silicon [Fd-3m, #227] (constant hydrostatic P = 4 GPa, tension ∥ [100], other σ_ij relaxed, σ and ε referenced to the state under P alone) was studied in DFT-r2SCAN, where its volume strain ε_V in tension at ε = 1% equals 0.4 %, its volume strain ε_V in tension at ε = 2.5% equals 1.0 %, its volume strain ε_V in tension at ε = 5% equals 2.2 %, its volume strain ε_V in tension at ε = 7.5% equals 3.4 %, its volume strain ε_V in tension at ε = 10% equals 4.7 % and its volume strain ε_V in tension at ε = 12.5% equals 6.0 %.
Within DFT-r2SCAN, an ordered alloy with Sb substituting for 1 of 4 As atoms in gallium(III) arsenide [F-43m, #216] (P-43m Ga4As3Sb cell, zero net charge, (111)[11-2] shear deformation with all other strains free to relax) is found to have a ΔV/V_0 at shear strain γ = 21% of -0.8 %, a ΔV/V_0 at shear strain γ = 24.5% of -1.2 %, a ΔV/V_0 at shear strain γ = 28% of -1.7 %, a ΔV/V_0 at shear strain γ = 31.5% of -2.4 %, a ΔV/V_0 at shear strain γ = 35% of -3.2 % and a ΔV/V_0 at shear strain γ = 38.5% of -4.0 %.